When an O atom (neighbours Zn at 1.96 Å (which has 4 O), Zn at 1.98 Å (5 O), In at 2.08 Å (4 O), Zn at 2.13 Å (4 O); 3.28 Å from the defect) at an O vacancy (charge +1; the missing O was bonded to 2 In and 1 Ga; nearest metals In at 1.1 Å, In at 2.4 Å, Ga at 2.9 Å, Ga at 3.3 Å and Zn at 3.7 Å) in amorphous InGaZnO4 quenched at 270 K/ps is calculated with r²SCAN (remark: not checked against measurements; a learned potential made the glass; the structure isn't a minimum in HSE06; this form is never the stable one in HSE06), the ¹⁷O isotropic hyperfine coupling constant is -51.0 MHz, the oxygen-17 principal hyperfine parameter A of smallest magnitude is -37.7 MHz, the intermediate-magnitude principal value of the ¹⁷O hyperfine tensor is -37.9 MHz and the largest-magnitude principal value of the ¹⁷O hyperfine tensor is -77.6 MHz.